First-principles data

[r²SCAN molecular dynamics] bare buckled-dimer Ge(100)-p(2×2) + F (9.4 nm⁻²), recoil ejection of GeF from the surface, outward normal recoil direction for the entire GeF unit, held by 2 Ge-Ge and 2 Ge-F bonds to the surface, Ge 1.73 Å below the uppermost atom, 1.28 nm² slab at 0 K (remark: not checked against measurements): estimated outward kinetic energy of the ejected GeF after a recoil of 5.927 eV = 0.21 eV, estimated outward kinetic energy of the ejected GeF after a recoil of 7.601 eV = 2.03 eV